ωB97X-D3(BJ) predicts that the transition state for conversion of SiBr<sub>3</sub>NH<sub>2</sub> and NH<sub>3</sub> into SiBr<sub>2</sub>(NH<sub>2</sub>)<sub>2</sub> and HBr by homogeneous vapor-phase protonolysis (on the singlet potential energy surface) has a r(H–Br) for the bond being formed of 2.02 Å and a H–Br Mayer bond order (forming bond) of 0.32.